First-principles data

formula; case; functional; remark; length of the hop over the barrier [Å]; largest net move of an atom of the glass in the hop over the barrier [Å]; barrier of that single hop from its shallower side (at coarser settings) [eV]; barrier of that single hop from its deeper side (at coarser settings) [eV]
porous organosilicate glass (SiCOH) with a CH3:Si ratio of 2:3 (Si27C18O45H54 model); one NH3 molecule, diffusion bottleneck in a single cell, its center 1.75 Å from the closest atom of the guest-free glass, closest contact d(H···H) = 2.25 Å; r2SCAN+rVV10; "the glass is a bond-switching model; one of the path's saddles is unconfirmed, so the barrier may be too low"; 4.4; 2.1; 0.08; 0.16
amorphous SiO2 (low density); one CH4 molecule, at the migration bottleneck of one glass model, inside a ring with 10 Si and 10 O members, centred 2.79 Å from the nearest atom before gas insertion, tightest contact 2.42 Å from guest H to host O; r2SCAN+rVV10; the glass is a bond-switching model; 5.4; 0.1; 0.25; 0.28